First-principles data

tetragonal ordered Hg0.5Zn0.5S [P-4m2], electrons by HSE06 with spin–orbit coupling → S at carrier concentration 1e+18 cm⁻³ and T = 900 K -394 μV K⁻¹, S at carrier concentration 1e+19 cm⁻³ and T = 900 K -206 μV K⁻¹, S at carrier concentration 1e+20 cm⁻³ and T = 900 K -73 μV K⁻¹
tetragonal K4OBr2 [I4/mmm], holes by r²SCAN with spin–orbit coupling → S at carrier concentration 1e+18 cm⁻³ and T = 900 K 796 μV K⁻¹, S at carrier concentration 1e+19 cm⁻³ and T = 900 K 604 μV K⁻¹, S at carrier concentration 1e+20 cm⁻³ and T = 900 K 406 μV K⁻¹, S at carrier concentration 1e+21 cm⁻³ and T = 900 K 205 μV K⁻¹
ZnAs2 [P21/c], holes by HSE06 with spin–orbit coupling → S at carrier concentration 1e+18 cm⁻³ and T = 900 K 565 μV K⁻¹, S at carrier concentration 1e+19 cm⁻³ and T = 900 K 409 μV K⁻¹, S at carrier concentration 1e+20 cm⁻³ and T = 900 K 218 μV K⁻¹, S at carrier concentration 1e+21 cm⁻³ and T = 900 K 73 μV K⁻¹
monoclinic InGeS3 [C2/m], electrons by r²SCAN with spin–orbit coupling (remark: The undoped crystal's own electrons and holes change the coefficient by 10 μV/K or more up to 10¹⁸ per cm³ at 900 K, and the second set's often at heavier doping and lower temperature too. Those values hang on the gap, and on giving electrons and holes the same relaxation time. r2SCAN usually makes a gap too narrow. HSE06 gives these bands a gap of 1.41 eV) → S at carrier concentration 1e+18 cm⁻³ and T = 900 K -522 μV K⁻¹, S at carrier concentration 1e+19 cm⁻³ and T = 900 K -414 μV K⁻¹, S at carrier concentration 1e+20 cm⁻³ and T = 900 K -224 μV K⁻¹, S at carrier concentration 1e+21 cm⁻³ and T = 900 K -71 μV K⁻¹
hexagonal Al3BC [P6_3/mmc], electrons by HSE06 with spin–orbit coupling → S at carrier concentration 1e+18 cm⁻³ and T = 900 K -559 μV K⁻¹, S at carrier concentration 1e+19 cm⁻³ and T = 900 K -395 μV K⁻¹, S at carrier concentration 1e+20 cm⁻³ and T = 900 K -208 μV K⁻¹, S at carrier concentration 1e+21 cm⁻³ and T = 900 K -85 μV K⁻¹
orthorhombic PdSnS [Pca2_1], holes by r²SCAN with spin–orbit coupling (remark: The undoped crystal's own electrons and holes change the coefficient by 10 μV/K or more up to 10¹⁹ per cm³ at 300 K, up to 10²⁰ at 600 K and up to 10²⁰ at 900 K, and the second set's often at heavier doping and lower temperature too. Those values, of which some even have their sign reversed, hang on the gap, and on giving electrons and holes the same relaxation time. r2SCAN usually makes a gap too narrow. HSE06 gives these bands a gap of 0.33 eV) → S at carrier concentration 1e+18 cm⁻³ and T = 900 K -62 μV K⁻¹, S at carrier concentration 1e+19 cm⁻³ and T = 900 K -44 μV K⁻¹, S at carrier concentration 1e+20 cm⁻³ and T = 900 K 114 μV K⁻¹, S at carrier concentration 1e+21 cm⁻³ and T = 900 K 132 μV K⁻¹
LiGaMo2O8 [P-1], holes by r²SCAN with spin–orbit coupling (remark: The holes are so heavy that they may hop rather than move in bands, which the calculation assumes) → S at carrier concentration 1e+18 cm⁻³ and T = 900 K 886 μV K⁻¹, S at carrier concentration 1e+19 cm⁻³ and T = 900 K 688 μV K⁻¹, S at carrier concentration 1e+20 cm⁻³ and T = 900 K 490 μV K⁻¹, S at carrier concentration 1e+21 cm⁻³ and T = 900 K 293 μV K⁻¹
orthorhombic MgSn2O5 [Cmcm], electrons by HSE06 with spin–orbit coupling → S at carrier concentration 1e+18 cm⁻³ and T = 900 K -484 μV K⁻¹, S at carrier concentration 1e+19 cm⁻³ and T = 900 K -289 μV K⁻¹, S at carrier concentration 1e+20 cm⁻³ and T = 900 K -119 μV K⁻¹